Simulation summary

According to transition-state theory on ωB97M-V//r²SCAN+rVV10, the reaction O-H* + Ru(EtCp)(dmpd) → O-Ru(EtCp)* + Hdmpd (Ru(EtCp)(dmpd) = (2,4-dimethylpentadienyl)(ethylcyclopentadienyl)ruthenium) on methylated amorphous SiO₂ with 2.8 Si-CH₃/nm² and 1.4 OH/nm² (model of SiOCH) (A = 1.45 nm², P = 10 Pa) (remark: not checked against measurements; one patch of a glass that a learned potential made; the slab may have a lower form) has a kB T² d ln k_des/dT for the gaseous product at 250 °C of 1.59 eV and a decadic logarithm of the rate constant for release of the gaseous product from the surface in s⁻¹ at 250 °C of 4.4.